DFT results

PBEsol on HSE06+D3(BJ) geometries run on HfO2 (amorphous) on WSe2 (monolayer), O dangling bond (backed by two Hf) with Cl in place of the O (charge 0; 0.9 Å into the amorphous HfO2 from the interface; nearest its centre are Cl at 0.0 Å, Hf at 2.5 Å and Hf at 2.6 Å) in a stack (remark: atoms' shifts narrowly missed their lab check; one small model of the interface) finished: defect-induced initial-state Se 3d CLS of a single atom at 4.1 Å from the centre of the defect = -0.03 eV